DFT results

compound; system; theory; remark; core-level Ta 4f7/2 binding-energy shift (relative to the substrate's own line) [eV]
bare θ-TaN(0001), ending in Ta; "surface Ta atom (bonded to H and 3 N; level with the adsorbate-free surface's top heavy atom) beside reacted MeOH (split into CH3O (on Ta) and H (on Ta)), surface concentration Γ = 1.12 nm⁻²"; PBEsol ΔSCF on r2SCAN+rVV10 geometries; "its lab check passed, but had no case like this; the surface is metastable, as it has a lower form; other products may be lower"; -0.78